Computed values

Within DFT-PBE, B1 PbS (geometry optimized from Pmmn) (remark: doubtful: it includes the strain energy of another functional's geometry) is found to have an energy relative to the rocksalt structure of -0.70 meV/atom.
Within PBE+D3(BJ), I1 Li1 (Pm-3m, No. 221) (remark: doubtful: it includes the strain energy of another functional's geometry) is found to have an energy relative to the rocksalt structure of 295.4 meV/atom.